Computed values

Calculations on CdSiS (P3m1) with rev-vdW-DF2 yield an elastic modulus C11 of 82.42 GPa, an elastic modulus C12 of 13.89 GPa, an elastic modulus C13 of 5.93 GPa, an elastic modulus C33 of 32.24 GPa and an elastic modulus C44 of -6.78 GPa.
Calculations on MnPt2Ga (Fm-3m) with MACE-MPA-0 (machine-learned potential) (remark: doubtful: the cell is unstable against strain in DFT) yield an elastic modulus C11 of 147.0 GPa, an elastic modulus C12 of 206.6 GPa and an elastic modulus C44 of 65.55 GPa.
With PET-MAD-S 1.6 (machine-learned potential), we obtain for Na₂ZnSiTe₄ (I4̄) (under 2 GPa) an elastic modulus C11 of 62.10 GPa, an elastic modulus C12 of 32.28 GPa, an elastic modulus C13 of 28.20 GPa, an elastic modulus C33 of 26.32 GPa and an elastic modulus C44 of 13.83 GPa.
Calculations on HfTa₂Zn₃ (P4/mmm) with HSE (remark: doubtful: the cell is unstable against strain in DFT) yield an elastic modulus C11 of 92.17 GPa, an elastic modulus C12 of 207.5 GPa, an elastic modulus C13 of 120.2 GPa, an elastic modulus C33 of 217.8 GPa and an elastic modulus C44 of 77.74 GPa.